monoclinic HfO2 (P21/c), Y replacing Hf (Y_Hf), net charge +1, spin quantum number 1, approx. C1 local symmetry
functional: r2SCAN on HSE06 geometries
remark: a lower, rearranged state exists
total spin population on the Hf atoms: -0.08 electrons
total spin population on the O atoms: 2.08 electrons
total spin population on the Y atoms: 0.00 electrons

c-Si, interstitial Hf (Hf_i), charge state 0, S = 1, approximately C_3v symmetry
functional: HSE06
remark: the ground state is unsure; sensitive to the k-mesh
total spin population on the Hf atoms: 0.51 electrons
total spin population on the Si atoms: 1.50 electrons

ordered Hf0.5Zr0.5O2 (Pc), O self-interstitial (O_i), ferroelectric orthorhombic phase with alternating (001) planes of Hf and Zr, q = -1, S = 1/2, near-C1 symmetry
functional: r2SCAN on HSE06 geometries
remark: this charge is never the stable one
total spin population on the Hf atoms: 0.01 electrons
total spin population on the O atoms: 1.01 electrons
total spin population on the Zr atoms: -0.02 electrons

HfSiO4 (I41/amd), vacancy of O next to a vacancy of Si, charge -3, spin 1/2, about Cs symmetry
functional: HSE06
total spin population on the Hf atoms: 0.66 electrons
total spin population on the O atoms: 0.32 electrons
total spin population on the Si atoms: 0.02 electrons